Computed values

With r2SCAN+rVV10, we obtain for LiTlZrCl$_{6}$ (space group P$\bar{3}$1c, no. 163) an energy of formation of -1.97 eV/atom.
Calculations on CsRbMnF$_{6}$ (space group F$\bar{4}$3m, no. 216) with r2SCAN+U yield an energy of formation of -2.94 eV/atom.
With DFT (r2SCAN), we obtain for Y$_{2}$WC$_{2}$ (space group P4$_{2}$/mnm, no. 136) an energy of formation of -0.44 eV/atom.
With DFT (r2SCAN), we obtain for HfZr$_{2}$Zn$_{3}$ (space group P4/mmm, no. 123) an energy of formation of -0.29 eV/atom.
With DFT (r2SCAN), we obtain for U$_{3}$Co$_{2}$Ge$_{7}$ (space group Cmmm, no. 65) an energy of formation of -0.40 eV/atom.
With DFT (r2SCAN), we obtain for Li$_{3}$BaTcN$_{3}$ (space group R$\bar{3}$, no. 148) an energy of formation of -0.71 eV/atom.
With DFT (r2SCAN), we obtain for Hf2Ir3In2 (space group R-3m) an energy of formation of -0.77 eV/atom.
With DFT (r2SCAN), we obtain for NbNi$_{2}$Ir (space group Cmcm, no. 63) an energy of formation of -0.44 eV/atom.
With DFT (r2SCAN), we obtain for Sc$_{2}$Ti$_{4}$Al$_{3}$C$_{3}$ (space group C2/c, no. 15) an energy of formation of -0.77 eV/atom.
With DFT (r2SCAN), we obtain for TaO(PO$_{4}$) (space group Cc, no. 9) an energy of formation of -2.79 eV/atom.
Calculations on Sc6ZnIn (space group P4/mmm) with DFT (r2SCAN) yield an energy of formation of -0.23 eV/atom.
Calculations on C$_{17}$H$_{16}$INO$_{2}$ (space group P2$_{1}$, no. 4) with r2SCAN+rVV10 yield an energy of formation of -0.11 eV/atom.
With DFT (r2SCAN), we obtain for Ag5Cu2F12 (space group C2/m) an energy of formation of -1.45 eV/atom.
Calculations on AgGa5 (space group P4/mmm) with DFT (r2SCAN) yield an energy of formation of 0.12 eV/atom.
Calculations on V$_{2}$InC (space group P6$_{3}$/mmc, no. 194) with DFT (r2SCAN) yield an energy of formation of -0.44 eV/atom.
Calculations on EuZn$_{2}$P$_{2}$ (space group P$\bar{3}$m1, no. 164) with DFT (r2SCAN) yield an energy of formation of -0.86 eV/atom.
With DFT (r2SCAN), we obtain for CaAu$_{2}$Si (space group Cmcm, no. 63) an energy of formation of -0.58 eV/atom.
With DFT (r2SCAN), we obtain for PuReB$_{4}$ (space group Pbam, no. 55) an energy of formation of -0.57 eV/atom.
With DFT (r2SCAN), we obtain for BaSr$_{2}$CaRh (space group P4/mmm, no. 123) an energy of formation of -0.15 eV/atom.
With r2SCAN+rVV10, we obtain for Rb3Cu3As2 (space group R-3m) an energy of formation of -0.35 eV/atom.
With r2SCAN+rVV10, we obtain for Na3Ag5Br8 (space group R-3m) an energy of formation of -0.93 eV/atom.
Calculations on K2Al2H2O3 (space group C2/m) with DFT (r2SCAN) yield an energy of formation of -1.99 eV/atom.
With DFT (r2SCAN), we obtain for Ba2PtIn2 (space group C2/m) an energy of formation of -0.70 eV/atom.
Calculations on YbFe$_{2}$ (space group P6$_{3}$/mmc, no. 194) with DFT (r2SCAN) yield an energy of formation of 0.12 eV/atom.
Calculations on BaGdO$_{3}$ (space group Imma, no. 74) with DFT (r2SCAN) yield an energy of formation of -2.94 eV/atom.
With DFT (r2SCAN), we obtain for La$_{2}$Pd$_{3}$CuZn$_{4}$ (space group P$\bar{4}$m2, no. 115) an energy of formation of -0.56 eV/atom.
Calculations on Rb$_{2}$NaCuCl$_{6}$ (space group Fm$\bar{3}$m, no. 225) with r2SCAN+rVV10 yield an energy of formation of -1.62 eV/atom.
With DFT (r2SCAN), we obtain for Y$_{2}$ZrRu$_{3}$ (space group Cmmm, no. 65) an energy of formation of -0.45 eV/atom.
Calculations on Li4Mn3Fe(BO3)4 (space group P1) with r2SCAN+U yield an energy of formation of -2.39 eV/atom.
With DFT (r2SCAN), we obtain for Li2Mg3TiO6 (space group C2/m) an energy of formation of -2.90 eV/atom.
In the lab, NbI5 (phase not stated) shows a formation enthalpy of -268.6 kJ/mol (298 K). With r2SCAN+rVV10, we obtain for NbI$_{5}$ (space group P$\bar{1}$, no. 2) an energy of formation of -0.53 eV/atom.
With DFT (r2SCAN), we obtain for Fe$_{2}$Pd$_{8}$Ge (space group C2/m, no. 12) an energy of formation of -0.22 eV/atom.